First-principles data

diamond-cubic Ge [Fd-3m], Pt substitutional (PtGe), at the measured lattice, charge 0, atom: Ge with 1 Pt at 2.39 Å and 3 Ge at 2.44 to 2.49 Å, 2.4 Å from the defect
functional: HSE06 ΔSCF on r2SCAN geometries
remark: such values missed their lab check; the ground state's spin is unsure; one k-point can split like atoms by about 0.3 eV; less sure, as charge may have moved towards the hole
Ge 2p XPS chemical shift relative to the defect-free host: -0.08 eV